Computed values

At the r2SCAN+rVV10 level, K2AgIrCl6 (R-3) shows a calculated least direct gap of 1.49 eV and a calculated band gap with spin-orbit coupling of 1.37 eV.

According to HSE06, Li₇N₂Br (Cmmm) has a calculated least direct gap of 2.97 eV and a calculated band gap with spin-orbit coupling of 2.66 eV.

According to r2SCAN+rVV10, NH₃SO₃ (Pbca) has a calculated least direct gap of 6.37 eV.

At the HSE06 level, MnMg₂SrSe₄ (Cmcm) shows a calculated least direct gap of 2.88 eV.

According to HSE06, Cd₂SrCl₆ (P3̄1m) has a calculated least direct gap of 5.52 eV and a calculated band gap with spin-orbit coupling of 5.30 eV.

At the HSE06 level, NH₄CdCl₃ (Pnma) shows a calculated least direct gap of 5.25 eV and a calculated band gap with spin-orbit coupling of 5.08 eV.

At the HSE06 level, BiCdSr₂Sb (Cmc2₁) shows a calculated least direct gap of 0.70 eV, a calculated band gap with spin-orbit coupling of 0.30 eV and a calculated least direct gap with spin-orbit coupling of 0.30 eV.

According to HSE06, TiTl₂Te₃O₁₂ (C2) has a calculated least direct gap of 3.77 eV, a calculated band gap with spin-orbit coupling of 3.37 eV and a calculated least direct gap with spin-orbit coupling of 3.77 eV.

According to HSE06, C₂₆H₃₉Cl₂N₂O₄Sc (C2) has a calculated least direct gap of 4.27 eV and a calculated band gap with spin-orbit coupling of 4.26 eV.

At the HSE06 level, MnCdRbBr₅ (C2/c) shows a calculated least direct gap of 3.79 eV.

At the HSE06 level, AuS (C2/m) shows a calculated least direct gap of 1.90 eV, a calculated band gap with spin-orbit coupling of 0.99 eV and a calculated least direct gap with spin-orbit coupling of 1.92 eV.

At the r2SCAN+U level, NiLiBO₃ (P1̄) shows a calculated least direct gap of 3.52 eV.